Relaxed structures from a DFT study of these cases:
- an O vacancy with added H near the interface of amorphous HfO2 on amorphous SiO2 (model 2)
- an O vacancy near the interface of amorphous HfO2 on amorphous SiO2 (model 2)

They can include metastable forms and reference structures, such as a clean host or a free molecule. Learned potentials proposed many of the starting structures, and made any amorphous part.

A periodic cell (HHf40O150Si35, charge -1), relaxed in r2SCAN:
226
Lattice="11 0 0 0 11 0 0 0 24.807" pbc="T T T"
O 3.142 1.673 0.024
Hf 7.748 1.781 0.357
O 4.993 9.37 0.448
O 7.275 8.018 0.522
O 2.461 9.898 0.468
Hf 1.428 0.735 0.699
O 0.765 7.7 0.706
O 8.748 3.344 1.065
Hf 6.64 4.507 1.122
O 5.333 6.172 1.165
Hf 8.615 9.282 1.344
O 4.529 3.856 1.44
Hf 10.554 4.22 1.499
Hf 4.533 1.877 1.642
O 0.316 2.228 1.64
Hf 3.372 5.562 1.647
O 8.237 0.248 1.767
Hf 5.424 8.033 1.864
O 6.527 2.343 2.003
O 3.393 7.761 1.968
O 1.57 4.508 2.168
Hf 1.57 8.712 2.179
O 0.675 10.671 2.249
O 9.925 8.536 2.52
O 2.766 1.263 2.603
O 7.393 5.299 2.683
O 6.861 9.23 2.849
O 5.136 0.344 2.915
O 10.258 5.501 3.011
Hf 7.081 0.365 3.422
Hf 0.694 1.417 3.55
O 1.178 7.245 3.573
O 3.283 5.663 3.688
O 5.422 7.233 3.933
Hf 1.282 5.176 4.045
Hf 10.141 7.319 4.057
O 2.323 9.65 4.154
Hf 3.638 0.211 4.341
O 0.044 3.225 4.375
Hf 7.209 5.547 4.578
O 7.572 1.804 4.713
O 10.217 0.789 4.763
O 8.263 7.322 4.792
O 7.922 10.151 4.936
O 5.531 4.451 5.014
Hf 6.493 8.611 5.048
O 2.002 1.356 5.059
O 4.483 1.915 5.092
O 5.039 10.036 5.232
O 10.761 8.909 5.259
O 8.161 4.098 5.411
Hf 4.276 6.031 5.44
O 0.004 5.997 5.51
Hf 9.471 2.615 5.679
O 2.445 4.559 5.677
Hf 6.204 2.705 5.996
Hf 1.696 8.994 5.975
Hf 9.521 10.387 6.139
O 6.294 6.688 6.15
O 3.087 7.525 6.2
Hf 2.94 2.758 6.253
O 2.867 10.458 6.812
O 6.085 0.936 7.055
O 8.966 1.105 7.105
O 6.356 8.936 7.071
O 10.051 3.824 7.233
O 4.571 3.191 7.283
Hf 0.11 5.578 7.42
O 0.369 10.151 7.441
O 8.95 8.963 7.517
Hf 4.903 10.29 7.556
O 4.414 5.739 7.657
O 1.032 7.574 7.731
O 1.857 2.219 7.802
O 7.203 3.289 7.759
Hf 7.504 7.381 7.811
O 9.432 6.498 8.051
O 1.872 5.064 8.277
Hf 3.004 6.902 8.359
Hf 1.727 0.233 8.659
Hf 7.328 1.266 8.74
Hf 10.511 8.598 8.743
Hf 5.38 4.218 8.848
O 7.055 5.568 8.788
O 3.966 8.683 8.759
O 3.647 0.572 9.043
Hf 8.752 4.319 8.958
O 6.108 10.621 9.141
Hf 1.542 3.441 9.537
O 10.746 4.624 9.512
O 7.292 8.105 9.581
O 5.904 2.393 9.701
O 8.86 2.456 9.675
O 0.563 1.579 9.777
O 3.561 3.533 9.99
O 1.735 9.61 9.994
O 10.294 10.066 10.123
O 8.077 0.175 10.385
O 2.954 6.809 10.399
O 10.766 7.431 10.39
O 5.26 5.383 10.53
Hf 4.44 1.424 10.799
O 8.681 5.433 10.814
Hf 3.528 8.79 10.827
Hf 9.871 1.004 10.863
Hf 6.617 9.636 10.871
Hf 6.904 6.574 11.088
O 5.326 8.014 11.22
O 1.529 4.55 11.273
O 4.618 10.426 11.257
Hf 10.66 5.461 11.424
Hf 3.532 5.069 11.624
Hf 0.282 8.993 11.7
O 2.695 1.728 11.777
O 10.024 3.415 11.961
O 7.827 8.232 11.982
O 0.393 0.457 12.24
O 5.92 1.466 12.164
O 2.183 9.039 12.621
O 8.612 1.413 12.711
O 0.406 7.06 12.722
O 4.751 3.984 12.825
O 7.098 10.264 12.832
Si 1.662 1.232 12.918
O 6.449 5.968 12.902
O 9.828 9.361 12.868
Si 7.057 0.873 13.071
Si 8.952 3.005 13.084
O 7.497 3.643 13.053
O 2.811 6.028 13.262
Si 8.309 9.064 13.441
Si 6.147 4.502 13.456
O 0.373 4.946 13.768
Si 1.347 6.286 13.828
O 1.199 2.46 13.874
O 2.437 0.241 13.954
Si 2.332 9.657 14.146
O 8.058 7.711 14.373
O 9.696 3.098 14.527
O 6.826 1.171 14.632
Si 0.259 3.537 14.587
H 8.459 9.973 14.638
O 3.658 8.987 14.747
O 6.152 4.438 15.079
O 1.08 9.356 15.156
O 1.356 6.848 15.354
O 5.913 9.87 15.706
O 8.479 5.622 15.835
Si 8.549 7.262 15.819
Si 6.069 0.46 15.853
O 4.564 1.072 16.017
Si 4.615 8.954 16.029
O 0.724 3.886 16.089
O 10.033 7.819 16.069
Si 0.604 8.098 16.088
Si 7.209 4.702 16.265
O 5.103 7.456 16.33
O 7.72 3.312 16.901
O 2.63 2.455 17.068
O 7.608 7.755 17.064
O 6.876 0.832 17.207
O 3.83 9.496 17.335
Si 4.067 1.824 17.366
O 6.403 5.465 17.45
Si 1.355 3.348 17.462
Si 6.196 7.053 17.463
O 0.954 8.314 17.664
Si 6.818 2.339 17.81
O 5.261 2.837 17.796
O 0.166 2.553 18.249
O 1.898 4.491 18.495
O 3.917 0.796 18.606
Si 3.625 10.228 18.76
O 5.642 7.486 18.891
Si 0.848 9.057 19.113
O 2.119 10.023 19.248
O 7.389 2.29 19.293
O 10.571 10.048 19.285
O 9.588 4.284 19.565
Si 10.581 2.989 19.699
O 4.6 9.647 19.899
Si 2.056 4.373 20.117
O 8.168 10.866 20.179
Si 5.262 8.23 20.253
Si 8.142 1.453 20.43
O 9.726 1.844 20.426
O 0.823 8.048 20.38
O 7.854 6.186 20.547
O 9.081 8.431 20.52
Si 9.493 9.977 20.492
O 0.877 3.358 20.613
O 3.51 3.825 20.558
Si 9.067 5.148 20.839
O 1.862 5.788 20.822
O 4.306 7.284 21.144
O 6.585 8.5 21.117
O 10.306 6.029 21.319
Si 7.93 7.639 21.283
Si 0.719 6.781 21.375
O 5.97 4.093 21.619
O 7.367 1.858 21.785
Si 4.39 3.934 21.912
O 8.567 4.159 22.019
O 10.052 10.371 21.954
Si 7.204 3.368 22.38
O 4.24 2.464 22.638
O 3.954 5.271 22.743
Si 4.334 6.877 22.717
O 0.936 7.1 22.934
O 8.265 7.513 22.865
O 3.914 10.737 23.22
O 5.812 6.977 23.333
O 3.5 8.075 23.471
Si 9.991 10.828 23.503
Si 4.263 1.249 23.692
O 8.864 0.948 23.807
O 0.42 0.473 23.884
O 6.892 3.235 23.962
Si 7.262 7.001 24.031
Si 3.716 9.47 24.291
Si 0.98 6.5 24.457
O 9.616 9.619 24.521
O 7.662 5.589 24.615
O 5.549 1.191 24.715
O 10.886 5.314 24.729
O 2.433 5.861 24.768

A periodic cell (HHf40O150Si35, net moment 1 μB), relaxed in r2SCAN:
226
Lattice="11 0 0 0 11 0 0 0 24.807" pbc="T T T"
O 3.129 1.676 0.009
Hf 7.744 1.767 0.342
O 7.284 8.015 0.523
O 4.997 9.376 0.466
O 2.459 9.906 0.492
Hf 1.419 0.738 0.693
O 0.769 7.691 0.707
O 8.754 3.326 1.03
Hf 6.626 4.5 1.068
O 5.339 6.178 1.167
Hf 8.633 9.272 1.345
O 4.528 3.853 1.414
Hf 10.552 4.208 1.478
Hf 4.525 1.873 1.624
O 0.307 2.222 1.645
Hf 3.379 5.565 1.642
O 8.251 0.24 1.749
Hf 5.435 8.039 1.882
O 6.521 2.309 1.992
O 3.394 7.764 1.984
O 1.573 4.502 2.159
Hf 1.559 8.709 2.18
O 0.677 10.676 2.257
O 9.98 8.562 2.519
O 2.759 1.278 2.596
O 7.404 5.217 2.644
O 6.896 9.23 2.834
O 5.12 0.315 2.889
O 10.273 5.492 2.993
Hf 7.067 0.344 3.386
Hf 0.687 1.401 3.551
O 1.186 7.252 3.602
O 3.277 5.656 3.686
O 5.439 7.187 3.941
Hf 1.279 5.17 4.029
Hf 10.132 7.303 4.03
O 2.3 9.649 4.184
Hf 3.642 0.2 4.314
O 0.024 3.212 4.378
Hf 7.172 5.527 4.52
O 7.562 1.784 4.695
O 8.251 7.255 4.659
O 10.213 0.774 4.786
O 5.484 4.415 4.996
O 7.889 10.164 4.951
O 2 1.327 5.066
O 4.471 1.909 5.081
Hf 6.518 8.583 5.114
O 10.706 8.876 5.328
O 5.003 10.072 5.285
O 8.093 4.069 5.42
Hf 4.283 6.031 5.417
O 10.994 5.992 5.503
Hf 9.447 2.612 5.651
O 2.417 4.538 5.673
Hf 6.199 2.709 5.955
Hf 1.663 8.961 5.974
O 6.296 6.625 6.137
Hf 9.468 10.379 6.142
Hf 2.929 2.743 6.234
O 3.062 7.502 6.229
O 2.792 10.403 6.9
O 6.079 0.948 7.058
O 8.938 1.127 7.11
O 10.012 3.853 7.22
O 6.15 8.873 7.158
O 4.552 3.167 7.287
Hf 0.11 5.593 7.401
O 0.317 10.122 7.537
Hf 4.859 10.325 7.514
O 8.865 9.07 7.628
O 4.42 5.732 7.673
Hf 7.48 7.421 7.7
O 1.847 2.173 7.806
O 7.167 3.296 7.774
O 1.017 7.565 7.764
O 9.46 6.577 8.052
O 1.873 5.051 8.271
Hf 3.005 6.891 8.351
Hf 1.732 0.215 8.661
Hf 7.328 1.279 8.709
Hf 10.451 8.57 8.73
Hf 5.374 4.192 8.822
O 7.059 5.574 8.83
O 3.92 8.676 8.837
Hf 8.748 4.311 8.919
O 3.642 0.561 9.084
O 6.114 10.637 9.122
Hf 1.538 3.43 9.507
O 10.744 4.618 9.499
O 7.232 8.103 9.561
O 5.907 2.385 9.74
O 8.859 2.458 9.654
O 0.561 1.553 9.807
O 3.541 3.502 10.006
O 1.723 9.604 10.137
O 10.232 9.999 10.254
O 8.076 0.195 10.418
O 2.973 6.773 10.43
O 10.829 7.418 10.412
O 5.229 5.365 10.517
Hf 4.452 1.393 10.801
O 8.705 5.386 10.808
Hf 6.637 9.646 10.757
Hf 9.864 1.066 10.867
Hf 6.884 6.496 10.921
Hf 3.589 8.725 10.856
O 4.667 10.381 11.232
O 1.504 4.515 11.271
O 5.423 8.007 11.326
Hf 10.658 5.463 11.391
Hf 3.499 5.041 11.617
Hf 0.363 9.01 11.633
O 2.713 1.658 11.805
O 10.019 3.281 11.938
O 8.104 8.098 11.86
O 5.95 1.323 12.195
O 0.388 0.371 12.293
O 2.21 9.016 12.653
O 8.648 1.33 12.773
O 4.788 4.012 12.796
O 6.615 5.947 12.827
O 0.336 7.119 12.771
Si 1.664 1.195 12.934
O 7.224 10.145 12.919
Si 7.1 0.792 13.103
Si 8.96 2.946 13.1
O 7.492 3.553 13.078
Si 8.225 8.858 13.233
O 2.755 6.018 13.256
O 9.797 9.428 13.251
Si 6.193 4.52 13.411
O 0.328 4.946 13.729
Si 1.297 6.295 13.826
O 1.188 2.448 13.85
O 2.426 0.227 14.008
H 10.22 9.708 14.079
Si 2.338 9.642 14.166
O 9.704 3.091 14.536
Si 0.267 3.539 14.569
O 7.887 8.152 14.611
O 6.902 1.065 14.666
O 3.631 8.969 14.816
O 6.129 4.516 15.036
O 1.008 9.345 15.109
O 1.295 6.835 15.369
O 8.379 5.778 15.742
O 5.9 9.889 15.772
Si 6.063 0.479 15.902
Si 8.478 7.393 15.922
O 4.577 1.12 16.018
O 9.986 7.919 16.036
O 0.756 3.913 16.054
Si 0.584 8.097 16.106
Si 4.606 8.966 16.089
Si 7.171 4.772 16.228
O 5.125 7.475 16.364
O 7.71 3.38 16.839
O 2.631 2.473 17.068
O 6.891 0.89 17.226
O 7.593 7.8 17.216
Si 4.075 1.865 17.379
Si 1.363 3.383 17.448
O 3.811 9.511 17.376
O 6.403 5.489 17.462
Si 6.162 7.067 17.546
O 0.932 8.335 17.664
Si 6.834 2.414 17.798
O 5.268 2.887 17.79
O 0.155 2.603 18.217
O 1.91 4.527 18.472
O 3.937 0.825 18.608
Si 3.605 10.267 18.791
O 5.545 7.469 18.944
Si 0.827 9.094 19.123
O 2.083 10.083 19.232
O 7.432 2.377 19.268
O 10.537 10.066 19.257
O 9.594 4.326 19.553
Si 10.583 3.028 19.682
O 4.557 9.67 19.936
Si 2.062 4.406 20.099
O 8.156 10.914 20.14
Si 5.205 8.249 20.304
Si 8.15 1.5 20.406
O 9.737 1.874 20.406
O 0.813 8.088 20.384
O 3.512 3.857 20.544
O 7.84 6.21 20.529
O 9.038 8.463 20.489
Si 9.462 10.005 20.473
O 0.886 3.385 20.584
Si 9.059 5.179 20.831
O 1.849 5.823 20.792
O 6.554 8.517 21.119
O 4.248 7.315 21.192
O 10.292 6.072 21.308
Si 7.906 7.661 21.273
Si 0.713 6.807 21.373
O 5.96 4.112 21.616
O 7.365 1.887 21.756
Si 4.381 3.941 21.91
O 10.036 10.384 21.93
O 8.561 4.184 22.004
Si 7.2 3.389 22.369
O 4.226 2.46 22.613
O 3.941 5.269 22.753
Si 4.309 6.877 22.758
O 8.25 7.534 22.85
O 0.944 7.104 22.931
O 3.901 10.727 23.226
O 5.801 6.985 23.334
O 3.483 8.069 23.523
Si 9.98 10.825 23.488
Si 4.249 1.248 23.676
O 8.848 0.94 23.779
O 0.409 0.467 23.879
O 6.887 3.234 23.948
Si 7.257 7.013 24.023
Si 3.715 9.475 24.317
Si 0.984 6.496 24.453
O 9.61 9.613 24.504
O 7.659 5.592 24.582
O 5.537 1.196 24.693
O 10.891 5.308 24.713
O 2.438 5.858 24.765

A periodic cell (HHf40O150Si35, charge +1), relaxed in r2SCAN:
226
Lattice="11 0 0 0 11 0 0 0 24.807" pbc="T T T"
Hf 7.724 1.773 0.327
O 4.967 9.374 0.423
O 2.43 9.896 0.442
O 7.255 8.022 0.479
Hf 1.402 0.732 0.67
O 0.724 7.694 0.708
O 8.725 3.338 1.026
Hf 6.626 4.51 1.094
O 5.311 6.168 1.126
Hf 8.599 9.273 1.311
O 4.513 3.853 1.413
Hf 10.531 4.211 1.471
Hf 4.512 1.876 1.606
O 0.286 2.217 1.621
Hf 3.35 5.554 1.621
O 8.217 0.238 1.727
Hf 5.399 8.027 1.828
O 3.369 7.758 1.949
O 6.509 2.337 1.968
O 1.544 4.503 2.139
Hf 1.549 8.705 2.167
O 0.649 10.661 2.224
O 9.881 8.53 2.517
O 2.743 1.251 2.565
O 7.379 5.298 2.657
O 6.835 9.218 2.825
O 5.12 0.338 2.88
O 10.234 5.488 2.99
Hf 7.065 0.352 3.382
Hf 0.656 1.393 3.526
O 1.145 7.245 3.574
O 3.25 5.659 3.66
O 5.405 7.204 3.899
Hf 1.251 5.164 4.017
Hf 10.105 7.303 4.039
O 2.291 9.637 4.146
Hf 3.613 0.199 4.285
O 0.009 3.202 4.358
Hf 7.173 5.528 4.554
O 7.544 1.783 4.688
O 10.186 0.764 4.754
O 8.236 7.298 4.825
O 7.886 10.136 4.914
O 1.976 1.319 5.03
O 5.496 4.425 4.99
Hf 6.455 8.597 5.005
O 4.451 1.89 5.066
O 4.985 10.012 5.215
O 10.721 8.886 5.266
O 8.109 4.073 5.406
Hf 4.24 6.002 5.409
O 10.974 5.974 5.492
Hf 9.437 2.594 5.648
O 2.421 4.531 5.643
Hf 6.17 2.679 5.96
Hf 1.662 8.963 5.953
O 6.245 6.662 6.128
Hf 9.477 10.365 6.123
Hf 2.899 2.725 6.22
O 3.053 7.495 6.196
O 2.821 10.409 6.843
O 6.048 0.908 7.039
O 6.327 8.918 7.03
O 8.922 1.085 7.093
O 10.009 3.801 7.211
O 4.53 3.142 7.259
Hf 0.078 5.555 7.394
O 8.904 8.952 7.529
O 0.325 10.111 7.47
Hf 4.87 10.261 7.51
O 4.383 5.693 7.633
Hf 7.471 7.352 7.739
O 0.999 7.537 7.734
O 1.83 2.166 7.782
O 7.154 3.254 7.752
O 9.406 6.491 8.045
O 1.844 5.023 8.246
Hf 2.979 6.859 8.33
Hf 1.723 0.188 8.647
Hf 7.303 1.236 8.711
Hf 10.476 8.558 8.726
Hf 5.333 4.156 8.81
O 7.014 5.538 8.781
O 3.943 8.64 8.769
Hf 8.721 4.271 8.921
O 3.637 0.54 9.053
O 6.085 10.582 9.108
Hf 1.512 3.401 9.497
O 10.719 4.593 9.478
O 7.156 8.065 9.508
O 5.882 2.353 9.714
O 8.84 2.415 9.664
O 0.542 1.532 9.766
O 3.519 3.479 9.969
O 1.705 9.583 10.046
O 10.242 9.995 10.176
O 8.046 0.129 10.373
O 2.925 6.758 10.388
O 10.757 7.412 10.408
O 5.186 5.336 10.488
Hf 9.859 0.956 10.824
Hf 4.423 1.377 10.791
O 8.65 5.38 10.758
Hf 3.51 8.72 10.816
Hf 6.568 9.603 10.788
Hf 6.831 6.468 10.928
O 4.609 10.361 11.225
O 1.481 4.503 11.257
O 5.336 7.973 11.268
Hf 10.622 5.44 11.366
Hf 3.468 5.024 11.601
Hf 0.267 8.97 11.714
O 2.686 1.694 11.783
O 7.941 8.077 11.807
O 10.008 3.434 11.973
O 0.385 0.388 12.228
O 5.942 1.292 12.155
O 2.158 8.977 12.633
O 8.653 1.367 12.672
O 4.741 3.954 12.771
O 6.529 5.914 12.817
O 0.332 7.011 12.758
Si 1.65 1.177 12.905
O 7.251 10.15 12.869
Si 7.125 0.785 13.041
O 7.45 3.538 13.044
O 9.829 9.373 13.037
Si 8.932 2.973 13.062
Si 8.319 8.873 13.138
O 2.773 6 13.246
Si 6.138 4.476 13.392
Si 1.317 6.247 13.839
O 2.448 0.203 13.94
O 1.161 2.377 13.894
O 0.395 4.886 13.863
Si 2.358 9.622 14.137
O 9.653 3.049 14.522
O 7.94 8.161 14.521
O 6.95 1.074 14.61
Si 0.22 3.458 14.586
O 3.719 8.993 14.705
O 6.104 4.456 15.022
O 1.131 9.342 15.187
O 1.34 6.819 15.373
O 8.366 5.78 15.65
Si 8.502 7.402 15.827
O 5.945 9.901 15.767
Si 6.135 0.487 15.856
O 4.652 1.151 15.999
O 10.02 7.869 16.01
Si 4.641 8.971 16.011
Si 0.606 8.087 16.086
O 0.607 3.697 16.16
Si 7.18 4.777 16.169
O 5.142 7.478 16.305
O 7.763 3.409 16.815
O 2.716 2.484 17.106
O 7.617 7.798 17.136
O 6.97 0.908 17.18
O 3.808 9.503 17.294
Si 4.176 1.846 17.382
Si 1.436 3.339 17.45
O 6.418 5.491 17.408
Si 6.192 7.073 17.474
O 0.902 8.293 17.678
Si 6.916 2.423 17.767
O 5.343 2.872 17.833
H 0.087 1.457 18.222
O 0.264 2.397 18.403
O 1.763 4.465 18.538
O 3.986 0.791 18.583
Si 3.604 10.234 18.717
O 5.574 7.462 18.882
Si 0.823 9.099 19.092
O 2.058 10.13 19.129
O 7.568 2.376 19.221
O 10.542 10.108 19.248
O 9.674 4.287 19.578
Si 10.593 3.012 19.916
O 4.498 9.608 19.889
O 8.153 10.902 20.129
Si 2.058 4.421 20.161
Si 5.199 8.209 20.245
Si 8.133 1.476 20.42
O 0.82 8.139 20.394
O 9.035 8.448 20.447
O 9.749 1.821 20.52
O 3.521 3.88 20.522
O 7.841 6.197 20.478
Si 9.458 9.987 20.466
O 0.93 3.361 20.717
Si 9.059 5.193 20.818
O 1.826 5.852 20.787
O 4.263 7.255 21.137
O 6.543 8.507 21.067
Si 7.892 7.654 21.231
O 10.289 6.09 21.276
Si 0.697 6.853 21.374
O 5.959 4.137 21.599
O 7.312 1.894 21.726
Si 4.386 3.949 21.905
O 10.021 10.356 21.924
O 8.565 4.166 21.963
Si 7.186 3.398 22.356
O 4.223 2.465 22.588
O 3.918 5.264 22.742
Si 4.302 6.872 22.719
O 8.234 7.509 22.806
O 0.906 7.128 22.932
O 3.886 10.738 23.189
O 5.791 6.976 23.297
O 3.472 8.078 23.453
Si 9.963 10.828 23.477
O 8.818 0.937 23.747
Si 4.237 1.252 23.657
O 0.386 0.488 23.849
O 6.88 3.24 23.927
Si 7.242 7.002 23.994
Si 3.689 9.477 24.268
Si 0.949 6.504 24.453
O 9.604 9.613 24.49
O 7.645 5.589 24.573
O 5.527 1.202 24.673
O 10.861 5.309 24.697
O 2.407 5.872 24.746
O 3.115 1.678 24.793

A periodic cell (HHf40O150Si35, charge +1), relaxed in r2SCAN:
226
Lattice="11 0 0 0 11 0 0 0 24.807" pbc="T T T"
Hf 7.725 1.775 0.329
O 4.971 9.365 0.422
O 2.434 9.89 0.446
O 7.254 8.023 0.48
Hf 1.411 0.73 0.679
O 0.728 7.694 0.7
O 8.721 3.342 1.036
Hf 6.632 4.509 1.094
O 5.314 6.166 1.127
Hf 8.602 9.273 1.309
O 4.521 3.848 1.419
Hf 10.532 4.206 1.475
Hf 4.517 1.87 1.612
O 0.287 2.212 1.622
Hf 3.356 5.548 1.627
O 8.223 0.236 1.727
Hf 5.402 8.024 1.834
O 6.513 2.324 1.979
O 3.372 7.754 1.95
O 1.548 4.498 2.142
Hf 1.551 8.7 2.168
O 0.653 10.657 2.227
O 9.884 8.525 2.512
O 2.745 1.249 2.567
O 7.379 5.299 2.66
O 6.839 9.217 2.825
O 5.12 0.328 2.882
O 10.236 5.485 2.992
Hf 7.066 0.355 3.38
Hf 0.658 1.392 3.53
O 1.147 7.24 3.569
O 3.253 5.657 3.663
O 5.406 7.205 3.903
Hf 1.253 5.161 4.019
Hf 10.107 7.301 4.038
O 2.294 9.632 4.146
Hf 3.614 0.194 4.29
O 0.012 3.201 4.358
Hf 7.177 5.527 4.557
O 7.546 1.782 4.69
O 10.188 0.763 4.754
O 8.239 7.298 4.824
O 7.888 10.136 4.913
O 1.978 1.316 5.032
O 5.499 4.425 4.992
Hf 6.459 8.598 5.007
O 4.454 1.889 5.064
O 4.987 10.009 5.22
O 10.724 8.886 5.261
O 8.114 4.072 5.406
Hf 4.243 6.003 5.412
O 10.976 5.975 5.491
O 2.422 4.53 5.644
Hf 9.439 2.593 5.651
Hf 6.173 2.678 5.961
Hf 1.663 8.963 5.955
O 6.249 6.662 6.131
Hf 9.479 10.363 6.123
Hf 2.902 2.724 6.218
O 3.054 7.494 6.197
O 2.824 10.41 6.839
O 6.048 0.908 7.041
O 6.332 8.92 7.032
O 8.922 1.083 7.091
O 10.015 3.799 7.212
O 4.532 3.141 7.259
Hf 0.078 5.556 7.394
O 8.91 8.947 7.526
O 0.328 10.115 7.464
Hf 4.873 10.261 7.511
O 4.384 5.692 7.634
Hf 7.473 7.353 7.742
O 0.999 7.538 7.732
O 1.834 2.166 7.78
O 7.153 3.259 7.752
O 9.401 6.48 8.043
O 1.843 5.025 8.244
Hf 2.978 6.857 8.329
Hf 1.721 0.191 8.645
Hf 7.306 1.237 8.712
Hf 10.48 8.564 8.731
Hf 5.335 4.155 8.81
O 7.016 5.541 8.788
O 3.945 8.638 8.767
Hf 8.724 4.278 8.921
O 3.638 0.534 9.052
O 6.091 10.581 9.11
Hf 1.511 3.401 9.493
O 10.719 4.593 9.485
O 7.167 8.067 9.513
O 8.839 2.417 9.649
O 5.886 2.353 9.714
O 0.543 1.536 9.765
O 3.522 3.479 9.966
O 1.7 9.578 10.035
O 10.238 10.008 10.171
O 8.043 0.142 10.389
O 2.929 6.758 10.387
O 10.748 7.414 10.403
O 5.189 5.336 10.488
Hf 9.854 0.985 10.834
Hf 4.427 1.372 10.788
O 8.654 5.371 10.771
Hf 3.512 8.72 10.808
Hf 6.573 9.604 10.792
Hf 6.835 6.468 10.929
O 4.612 10.357 11.226
O 1.486 4.501 11.25
O 5.338 7.972 11.266
Hf 10.623 5.427 11.382
Hf 3.473 5.019 11.597
Hf 0.259 8.986 11.702
O 2.692 1.683 11.775
O 7.943 8.075 11.816
O 9.997 3.372 11.944
O 0.384 0.396 12.226
O 5.941 1.29 12.16
O 2.153 8.995 12.622
O 8.646 1.349 12.708
O 0.338 7.044 12.736
O 4.749 3.954 12.767
O 6.537 5.913 12.817
Si 1.646 1.192 12.899
O 7.239 10.141 12.884
O 9.827 9.38 13.042
Si 7.113 0.777 13.057
Si 8.94 2.958 13.075
O 7.46 3.536 13.062
Si 8.321 8.874 13.144
O 2.767 5.997 13.241
Si 6.144 4.475 13.392
O 0.345 4.908 13.756
Si 1.303 6.252 13.805
O 2.428 0.216 13.949
O 1.171 2.416 13.856
Si 2.336 9.635 14.124
O 9.675 3.07 14.522
O 7.954 8.159 14.532
O 6.907 1.057 14.625
Si 0.241 3.499 14.568
O 3.688 8.99 14.704
O 6.094 4.471 15.021
O 1.112 9.338 15.177
O 1.305 6.809 15.346
O 8.358 5.776 15.674
Si 8.488 7.396 15.845
O 5.909 9.884 15.802
Si 6.091 0.477 15.869
O 4.595 1.114 16.002
Si 4.615 8.941 15.996
O 0.711 3.848 16.074
O 10.004 7.871 16.076
Si 0.589 8.077 16.055
Si 7.168 4.766 16.176
O 5.11 7.453 16.299
O 7.722 3.386 16.811
O 2.64 2.456 17.093
O 7.583 7.798 17.14
O 6.905 0.895 17.202
Si 4.101 1.873 17.344
O 3.75 9.454 17.297
O 6.403 5.48 17.418
Si 1.353 3.353 17.452
Si 6.166 7.057 17.471
O 0.946 8.293 17.659
Si 6.86 2.419 17.77
O 5.283 2.874 17.799
O 0.197 2.525 18.265
O 1.879 4.512 18.474
O 3.94 0.793 18.576
Si 3.681 10.232 18.679
O 5.527 7.474 18.864
Si 0.717 8.993 19.08
O 2.006 10.183 19.115
O 7.461 2.385 19.241
O 10.543 10.075 19.275
H 1.649 0.039 19.405
O 9.608 4.309 19.536
Si 10.588 3.014 19.697
O 4.412 9.563 19.911
Si 2.056 4.396 20.098
O 8.137 10.925 20.131
Si 5.18 8.171 20.257
Si 8.146 1.515 20.399
O 9.742 1.859 20.421
O 0.872 8.1 20.386
O 3.508 3.845 20.53
O 7.833 6.21 20.473
O 9.026 8.469 20.463
Si 9.427 10.014 20.487
O 0.889 3.372 20.607
Si 9.05 5.181 20.793
O 1.843 5.817 20.786
O 6.528 8.509 21.046
O 4.254 7.225 21.15
O 10.278 6.102 21.243
Si 7.883 7.653 21.232
Si 0.711 6.791 21.377
O 5.95 4.122 21.603
O 7.354 1.904 21.739
Si 4.375 3.927 21.901
O 10.034 10.387 21.922
O 8.553 4.202 21.978
Si 7.192 3.405 22.36
O 4.227 2.44 22.586
Si 4.293 6.844 22.738
O 3.915 5.239 22.755
O 8.219 7.524 22.807
O 0.911 7.103 22.927
O 3.889 10.726 23.19
O 5.787 6.966 23.299
O 3.47 8.067 23.454
Si 9.974 10.837 23.487
Si 4.246 1.239 23.663
O 8.839 0.948 23.765
O 0.407 0.478 23.85
O 6.879 3.242 23.934
Si 7.239 7.002 23.998
Si 3.69 9.465 24.273
Si 0.953 6.495 24.457
O 9.606 9.613 24.483
O 7.65 5.593 24.578
O 5.535 1.189 24.679
O 10.864 5.304 24.703
O 3.126 1.668 24.799
O 2.413 5.869 24.752
